DFT results

Task: estimate the ωB97X-V result for the product complex of the gas-phase ligand exchange MnCp2 + AlCl3 → MnCpCl + AlCpCl2 (sextet).
Answer: length of the additional Mn-Cl bond between the two reactants 2.57 Å, Mayer bond order for the additional inter-reactant Mn-Cl bond 0.37, Σq_Hirshfeld (atoms of reactant 1) 0.16 e and summed atomic spin populations Σρ_spin of the reactant 1 fragment 4.79